Simulation summary

titanium trisulfide (P2$_1$/m, #11) by GFN1-xTB (tight binding) (remark: doubtful) → bulk modulus 59 GPa
ordered Zr$_{0.25}$Ti$_{0.75}$O$_2$ (C222, #21), +1% axial strain in the [001] direction by rigid-ion Morse (force field) → energy relative to the unstrained cell 0.846 meV/atom, uniaxial stress, positive in tension 2.201 GPa
Be1 F6 Pd1 (R$\bar{3}$, #148) by GW (G0W0@PBE) → computed smallest direct gap 3.735 eV
NbRh6Ge6 (P6/mmm) by r2SCAN → density of states within about 0.4 eV of the Fermi level 0.418 states/eV per atom
S4 Ti1 V1 (P$\bar{3}$m1, #164) by PBE+D3(BJ) → energy of formation -1.18 eV/atom
La4 O12 Zr3 (R$\bar{3}$, #148), +1% biaxial strain in (0001), no Poisson relaxation by SCAN → computed band gap 4.32 eV
Cd3 Sn1 Te4 (I4/mmm, #139) by PET-OMAD-S (machine-learned potential) → energy of formation -0.28 eV/atom
Ag6 Au1 Pd1 (P4/mmm, #123), -1.6% biaxial strain parallel to (001) by r2SCAN → strain normal to the (001) plane 2.272 %
rhombohedral BaTiO3 (R3m), -1% uniaxial strain along [0001] by rigid-ion Morse (force field) (remark: doubtful) → energy relative to the unstrained cell 1.248 meV/atom, uniaxial stress, positive in tension -3.130 GPa
WPCl (P-6m2) by rev-vdW-DF2 → density 7.914 g/cm³, mean distance to the nearest neighbour 2.515 Å, lattice constant a 3.029 Å, lattice constant c 13.21 Å, mean distance from the Cl site to its 3 nearest neighbours 2.537 Å
ordered W$_{0.25}$Mo$_{0.75}$Te$_2$ (Imm2, #44), +1.2% axial strain in the [010] direction by rev-vdW-DF2 → volume 25.6 Å³/atom
Ca1 Fe1 La2 O6 (R$\bar{3}$, #148), -0.5% axial strain in the [0001] direction by PBEsol → mean transverse strain 0.144 %